formula	space group	system	theory	computed minimum vertical band gap [eV]
HfTi3O8	P-42m	-	PW91	2.538
Sn2ZrTiO6	P4/mmm	-	PBE+U	1.602
HgZnBr4	-	sheet, on the lattice of HgZnCl4	HSE06 hybrid DFT	3.091
Sc2InN3	C2/m	-	HSE06 hybrid DFT	2.944